Calculated properties

single H atom adsorbed on θ-CuAl₂(001) (Al termination) bearing 7.5 preadsorbed I per nm², A = 1.46 nm² / rev-vdW-DF2 (remark: the surface itself rearranges; may include a further rebuilding of the surface) / net QTAIM charge on the adsorbate -0.84 e / change in work function due to adsorption 0.06 eV / highest harmonic vibrational frequency of the adsorbate 1762 cm^-1
amorphous Ga-Zn oxide (Ga:Zn = 1:5), O atom (bonded to 4 Zn; 3.32 Å from the defect) at an O vacancy (charge +2; the missing O was bonded to 5 Zn; nearest metals Zn at 2.3 Å, Zn at 2.3 Å, Zn at 2.4 Å, Zn at 2.6 Å and Zn at 2.7 Å) / LAK on r2SCAN geometries (remark: such values missed their lab check; a learned potential made the glass; includes a lasting rearrangement of the glass) / ¹⁷O C_Q 3.12 MHz
gas-phase dissociative ionization e⁻ + GaMe2(iPr-amd) → GaMe2 + iPr-amd⁺ (rearranged) + 2 e⁻, iPr-amd: N,N'-diisopropylacetamidinato / B2GP-PLYP-D3(BJ)//ωB97X-D3(BJ) (remark: not checked against measurements) / thermodynamic threshold (T = 0 K) 9.88 eV
β-Si₃N₄, substitutional technetium on the silicon site (TcSi), net spin moment: 1 μB for charge +2, 2 μB for charge +1 / DD-r2SCAN (remark: such barriers missed their lab check, and real ones can be far lower) / classical hole capture barrier at charge +1 from the configuration coordinate diagram 0.01 eV / Marcus activation energy for hole capture by the defect in charge state +1 0.01 eV
non-crystalline In-Ga oxide of metal composition In:Ga = 3:1, Ga atom (bonded to 4 O at 1.82 to 1.89 Å) (the higher in coupling of 2 such), quenched structure 6, no defects / r2SCAN with semicore states (remark: such values missed their lab check; a learned potential made the glass; the sign means little, as η is near 1) / quadrupole interaction constant C_Q of the ⁷¹Ga nucleus 27.5 MHz
the reaction CH3CH(CH3)OH* → CH3CH(CH3)O* + H* on Ir(111) precovered with 2.5 Me-amd per nm², 1.61 nm² cell, Me-amd: N,N'-dimethylacetamidinate / harmonic transition-state theory on r2SCAN+rVV10//rev-vdW-DF2 (remark: the same calculation in rev-vdW-DF2 missed its lab check on clean surfaces' barriers; any barrier to entering the layer is left out; may be too fast, as any rise to the separated fragments isn't counted) / log10 of the reactive sticking probability at 300 °C, assuming no blocking by the layer -1.6
surface reaction HCOOH_ads → CHOH_ads + O_ads on Mo(321) with 9.0 × 10¹⁴ cm⁻² of preadsorbed CO, A = 1.11 nm² / harmonic transition-state theory on rev-vdW-DF2 (remark: this method missed its lab check on clean surfaces' barriers; the surface itself rearranges; the layer has a lower arrangement that the search missed; the barrier may be too high, as the path starts above the reactants' lowest state; the layer rearranges into a higher form than its reference, and a lower one may exist; the search may have missed a lower arrangement of the layer) / decadic logarithm of the forward rate coefficient in s⁻¹ at 200 °C 6.5 / decadic logarithm of the forward rate coefficient in s⁻¹ at 300 °C 7.6 / decadic logarithm of the forward rate coefficient in s⁻¹ at 400 °C 8.3
alpha-Al₂O₃ (R3̄c), lanthanum-vacancy pair (LaAl–VO), net spin moment: 1 μB for charge +1, 0 μB for charge 0 / HSE (remark: such barriers missed their lab check, and real ones can be far lower) / classical barrier for electron capture at charge state +1 (configuration-coordinate diagram) 0.82 eV / Eb (Marcus), electron capture, q = +1 0.71 eV / classical hole capture barrier at charge 0 from the configuration coordinate diagram 1.95 eV / Marcus activation energy for hole capture by the defect in charge state 0 1.88 eV
fluorinated wurtzite ZnO(10-10), with 11.9 F per nm², F atom (bonded to 3 Zn of the surface) of reacted F2 (split into 2 × F (on Zn)), coverage 0.75 per nm² / HSE06 ΔSCF on r2SCAN+rVV10 geometries (remark: not checked against measurements; the surface is metastable, as it has a lower form; other products may be lower) / F 1s binding energy minus that of F bonded to F in gaseous F₂ -4.74 eV
RuSi (Pm3̄m), Os solute, chemical-potential range limited by precipitation of the pure elements or by vacancies forming spontaneously, without other compounds as competing phases / PBEsol on r2SCAN geometries (remark: the same calculation in r2SCAN missed its lab check; this route is in doubt) / equilibrium activation energy for diffusion by the Ru vacancy mechanism, relative to its most stable site (Ru-rich limit) 6.06 eV / equilibrium Ea for Ru-vacancy-assisted diffusion from the ground-state site, Si-rich 5.14 eV
shorted MIM capacitor with a wurtzite ZnO(0001) dielectric and Mo(110) electrodes, 8 cation planes, bcc Mo electrodes strained to the film, single domain / LDA on r2SCAN+rVV10 geometries (remark: the same calculation in r2SCAN+rVV10 missed its lab check; an interface reacted; carriers spilled into the film in r2SCAN+rVV10, so barriers and fields reflect a pinned band edge, not the interface; includes any change in the interface's bonding) / switching-induced shift of the electron injection barrier (P away from minus toward the electrode) -0.04 eV
gas-phase ion-pair formation e⁻ + HfCp(NMe2) → HfCp⁺ + NMe2⁻ + e⁻ / CCSD(T)//ωB97X-D3(BJ) (remark: not checked against measurements; a ground state's spin is unsure) / thermodynamic threshold (T = 0 K) 9.47 eV
amorphous In-Ga-Zn oxide (In:Ga:Zn = 2:3:1), In atom (bonded to 6 O; 3.58 Å from the defect) at interstitial H (charge +1; as a hydroxyl; nearest metals Ga at 2.4 Å, Ga at 2.5 Å, Ga at 3.2 Å, Ga at 3.2 Å and In at 3.5 Å) / r²SCAN (remark: not checked against measurements; a learned potential made the glass; includes a lasting rearrangement of the glass; without the cell's charged background, about 0.2 eV higher per unit of positive charge; with the core hole its sign may differ) / initial-state chemical shift of the In 1s binding energy from its mean in the defect-free film 0.10 eV / In 1s binding energy shift in the initial-state approximation, relative to the same atom without the defect 0.05 eV
α-quartz SiO₂, substitutional silver on the silicon site (AgSi), net spin moment: 0 μB for charge -1, 1 μB for charge -2 / HISS / ΔQ (-1/-2) 9.69 amu^½ Å / peak atomic displacement for the -1/-2 charge-state pair 0.68 angstrom
clean (110) surface of AlSb, reaction Zn(C2H5)2(g) → ZnC2H5* + C2H5* (dissociative adsorption; ZnC2H5 goes to the Sb atom and C2H5 to the Al atom) at two bonded surface atoms (bare Al and bare Sb), surface supercell of 1.61 nm² / ωB97M-V//r2SCAN+rVV10 (remark: not checked against measurements) / adsorption energy before reaction (negative if bound) -1.29 eV / energy change on going from the separated reactants to the product -1.77 eV
amorphous In-Ga-Zn oxide (In:Ga:Zn = 2:1:3), O atom (bonded to 2 In and 2 Zn; 2.18 Å from the defect) at interstitial H (charge -1; as a hydroxyl; nearest metals Zn at 2.5 Å, In at 2.5 Å, Zn at 2.5 Å, Zn at 2.6 Å and In at 2.7 Å) / r²SCAN (remark: not checked against measurements; a learned potential made the glass; it may ionize in a larger cell; metals trap two of the electrons, and in HSE06 such forms are almost never as stable as charge +1; without the cell's charged background, about 0.2 eV higher per unit of positive charge; with the core hole its sign may differ) / initial-state chemical shift of the O 1s binding energy from its mean in the defect-free film 0.20 eV / O 1s binding energy shift in the initial-state approximation, relative to the same atom without the defect 0.18 eV
the reaction CH3CH(CH3)OH* → CH3CH(CH2)OH* + H* on Ru(0001) precovered with 3.1 Me-amd per nm², 1.59 nm² cell, Me-amd: N,N'-dimethylacetamidinate / RPBE//rev-vdW-DF2 (remark: the barrier may be too high, as the path starts above the reactants' lowest state; it binds differently on the clean surface; the clean surface's cell may differ in width) / transition-state destabilisation relative to the clean surface, both energies referenced to the gas (positive = less stable) 1.98 eV
amorphous In-Ga-Zn-O (In:Ga:Zn = 2:1:2), O atom (bonded to 2 Ga and 2 Zn; 3.45 Å from the defect) at an O vacancy (charge 0; the missing O was bonded to 1 In, 1 Ga and 1 Zn; nearest metals Ga at 1.7 Å, Zn at 1.8 Å, Zn at 2.6 Å, In at 2.9 Å and Ga at 3.7 Å) / r²SCAN (remark: not checked against measurements; a learned potential made the glass; with the core hole its sign may differ) / initial-state chemical shift of the O 1s binding energy from its mean in the defect-free film -0.01 eV / O 1s binding energy shift in the initial-state approximation, relative to the same atom without the defect -0.17 eV
the reaction Al(CH3)3* → Al(CH3)2* + CH3* on Al-terminated γ-TiAl(110) precovered with 8.8 CH3 per nm², 1.37 nm² cell / harmonic transition-state theory on optB88-vdW//rev-vdW-DF2 (remark: the same calculation in rev-vdW-DF2 missed its lab check on clean surfaces' barriers; the surface itself rearranges; an adsorbed state may be short-lived; it may split as it lands; the layer has a lower arrangement that the search missed; the saddle has no imaginary mode on a rigid slab; the layer rearranges into a higher form than its reference, and a lower one may exist; the search may have missed a lower arrangement of the layer; may include a further rebuilding of the surface; the layer is metastable; may be too fast, as any rise to the separated fragments isn't counted) / decadic logarithm of the forward rate coefficient in s⁻¹ at 200 °C -18.0 / decadic logarithm of the forward rate coefficient in s⁻¹ at 300 °C -13.3 / decadic logarithm of the forward rate coefficient in s⁻¹ at 400 °C -10.0
outward diffusion of N at the W(100) surface, 1.2 N atoms/nm², from its most stable site up to 2.15 Å deep to that on the surface / rev-vdW-DF2 (remark: this method missed its lab check) / energy barrier for the entire pathway, neglecting zero-point vibrational energy 2.07 eV / shift in activation energy due to zero-point vibrations -0.02 eV / attempt frequency at 300 °C 6.4e+12 s⁻¹
otherwise clean GaAs(110), reaction Cl* → Cl(g) (desorption of a radical) at a surface Ga atom, a neighbouring As bears nothing, 1.35 nm² cell / HSE06-D3(BJ)//r2SCAN+rVV10 (remark: not checked against measurements; its electronic state is in doubt) / reaction energy for desorption 2.44 eV
beta-Ga₂O₃ (010) (clean surface), N atom (in C2H6N; bonded to 2 C, and to Ga of the surface) of reacted SiH(NMe2)3 (split into C4H12N2Si (on Ga and O), H (on Ga) and C2H6N (on Ga)), surface coverage 0.73 nm⁻² / PBEsol ΔSCF on r2SCAN+rVV10 geometries (remark: its lab check passed, but had no case like this; the surface is metastable, as it has a lower form; other products may be lower) / BE(N 1s) relative to E_vac of the surface prior to adsorption (single-line experimental calibration) 403.78 eV
reaction [TeO(OH)₂(H₂O)₂] + C₆H₆O₂ ⇌ [Te(C₆H₄O₂)(OH)₂(H₂O)] + 2 H₂O in aqueous solution, ligand, in any protonation state: catecholate / r2SCAN-D4/SMD//B3LYP-D4 with 12 explicit outer waters (remark: not checked against measurements, and ωB97M-V/SMD's mean absolute error on binding constants is 2.5 log units) / log Keq at 25 °C 0.7
non-crystalline In-Ga oxide of metal composition In:Ga = 1:5, Ga atom (neighbours O at 1.84, 1.85, 1.87 and 1.89 Å; nearest metal Ga at 3.17 Å; 3.3 Å from the defect) at interstitial H (charge +1; as a hydroxyl; nearest metals Ga at 2.4 Å, Ga at 2.5 Å, Ga at 2.6 Å, Ga at 2.8 Å and Ga at 3.1 Å) / HSE06 ΔSCF on r2SCAN geometries (remark: not checked against measurements; a learned potential made the glass; includes a lasting rearrangement of the glass; without the cell's charged background, about 0.2 eV higher per unit of positive charge) / Ga 2p core-level shift (CLS) from the mean Ga binding energy in the pristine film 0.08 eV
amorphous In-Zn oxide (In:Zn = 1:1), Zn atom (bonded to 4 O; 2.30 Å from the defect) at interstitial H (charge -1; as a hydroxyl; nearest metals Zn at 2.3 Å, In at 2.5 Å, Zn at 2.5 Å, Zn at 2.7 Å and In at 3.0 Å) / r²SCAN (remark: not checked against measurements; a learned potential made the glass; it may ionize in a larger cell; metals trap two of the electrons, and in HSE06 such forms are almost never as stable as charge +1; includes a lasting rearrangement of the glass; without the cell's charged background, about 0.2 eV higher per unit of positive charge; with the core hole its sign may differ) / initial-state chemical shift of the Zn 1s binding energy from its mean in the defect-free film 0.19 eV / Zn 1s binding energy shift in the initial-state approximation, relative to the same atom without the defect 0.17 eV
hydroxylated m-ZrO₂(1̄11) slab with 4.5 bridge-bonded OH per nm² of surface, Cl atom (bonded to Si; accepting an H bond from O) of intact adsorbed Si2Cl6, surface coverage 0.75 nm⁻² / r2SCAN+rVV10 (remark: partly dissociated, with a bond stretched by over 18%; a bond of the surface opens) / bond length d(Cl-Si) 2.25 angstrom / H···acceptor distance of the hydrogen bond accepted from O 2.06 angstrom / z coordinate relative to the highest non-hydrogen atom of the slab without adsorbate 1.3 angstrom
In on free-standing pristine 1L 1H-WSe₂ under +6% biaxial strain (tensile), in its adsorbed configuration / r2SCAN+rVV10 / QTAIM charge of In 0.67 e / nearest-neighbor In–Se distance 2.98 angstrom
gaseous LaCl2(OtBu), name: (tert-butoxo)dichlorolanthanum / ωB97M-V//ωB97X-D3(BJ) / energy of the relaxed cation relative to the cation at the neutral geometry -0.81 eV / anion relaxation energy (E_relaxed − E_neutral geometry) -0.08 eV
one F atom replacing one O atom in amorphous Ga-Zn oxide (Ga:Zn atomic ratio 2:1), on a threefold-coordinated O site with Ga (1.82, 1.95 Å) and Zn (1.98 Å) neighbors in the pristine host / DD-PBE0 (remark: a learned potential made the glass; not checked against measurements; one site in one model) / Fermi level, counted upwards from the conduction band minimum, at which the ion takes two electrons and parts into a neutral O vacancy and a distant ion (charge +1) -0.34 eV
clean Rh(111), Cl atom (in Cl4Ta; bonded to Ta) of the adsorbed product of the step TaCl5 → TaCl4* + Cl*, surface coverage 1.01 nm⁻² / PBEsol ΔSCF on r2SCAN+rVV10 geometries (remark: its lab check passed, but had no case like this; the product may have lower forms) / BE(Cl 2p3/2) relative to the Fermi edge with single-line experimental calibration 198.37 eV
zircon-type ZrSiO₄, fluorine-lanthanum pair (FO–LaZr), charge +1, spin 1/2, about C1 symmetry, nucleus: F with 1 Si at 1.65 Å, 1 La at 2.41 Å and 1 Zr at 2.48 Å, part of the defect, 5.44 Å from the atom with the most spin / DD-PBE0 on HSE06 geometries (remark: the defect's images may have set the spin's place) / ¹⁹F isotropic hyperfine interaction A_iso -0.09 MHz / anisotropic hf coupling A_aniso of ¹⁹F (A∥ = A_iso + 2A_aniso) 0.42 MHz / spin density integrated over the atom's Voronoi cell 0.000 electrons
otherwise H-covered (0001) surface of 4H-SiC, reaction SiCl4(g) → SiCl3* + Cl* (dissociative adsorption) at two neighbouring top atoms (bare Si and bare Si), surface supercell of 0.98 nm² / ωB97M-V//r2SCAN+rVV10 (remark: not checked against measurements; its electronic state is in doubt) / energy change on going from the separated reactants to the product -3.23 eV